First-principles data

Task: estimate the r²SCAN result for the neutral Au_{Mg} defect (7-fold site) in Mg4NiAu2 in No. 166 (28 atoms per supercell, pure elements as reference).
Answer: energy of formation 0.61 eV

Task: estimate the HSE06 result for the Sn_{Ge} defect in La2Ir4GeAs3 in No. 115 (on 1 of 4 sublattice sites).
Answer: energy of substitution 1.03 eV

Q: What does GGA-PBEsol give for HfTaB4 in No. 191?
A: The average volume per atom is 9.3 Å³ per atom.

Task: estimate the r²SCAN+rVV10 result for the (11-20) surface plane of NiAgCu2Al6 in No. 156 (film 8.3 angstroms in thickness).
Answer: surface energy per unit area 1.35 J/m2

Q: What does HSE06 give for ordered Ir2Si0.5Ge0.5 in No. 31?
A: The average volume per atom is 13.7 Å³ per atom.

Task: estimate the r²SCAN result for the neutral Zn_{Sb} defect in Zn3SbI3 in No. 6 (cell size N_atoms = 28) (remark: doubtful: the moment doesn't fit the electron count, so bands are partly filled on this k-mesh).
Answer: net μ_spin per cell 0.857 μB and maximum site-projected spin moment 0.082 μB

Task: estimate the GGA-PBEsol result for the (110) surface plane of WPt5Cu4 in No. 123 (film 3.9 angstroms in thickness).
Answer: surface energy per unit area 2.34 J/m2

Task: estimate the HSE06 result for the (100) surface of Sc2In3 in P4/m (17.7 Å film).
Answer: electronic DOS in a window of about ±0.2 eV centered on the Fermi energy 0.519 states/eV per atom